First-principles data

D022 niobium trialuminide by r²SCAN with the coupling to phonons -> r2SCAN Sommerfeld coefficient 1.70 mJ/(mol K²)
Ni-Zn-Ga compound NiZnGa in P4<sub>2</sub>/mmc, No. 131 by r²SCAN with the coupling to phonons -> r2SCAN Sommerfeld coefficient 3.25 mJ/(mol K²)
Ag-Zn-Al compound Ag<sub>4</sub>Zn<sub>3</sub>Al<sub>2</sub> in P-1, No. 2 by r²SCAN with the coupling to phonons -> r2SCAN Sommerfeld coefficient 5.46 mJ/(mol K²)
Sc2SbTe in P63/mmc by r²SCAN with the coupling to phonons -> r2SCAN Sommerfeld coefficient 7.92 mJ/(mol K²)
Ti<sub>4</sub>AlCO<sub>2</sub> in P6<sub>3</sub>/mmc, No. 194 by r²SCAN with the coupling to phonons -> r2SCAN Sommerfeld coefficient 16.62 mJ/(mol K²)
BiSc3Te2 in R-3m by r²SCAN with the coupling to phonons -> r2SCAN Sommerfeld coefficient 7.78 mJ/(mol K²)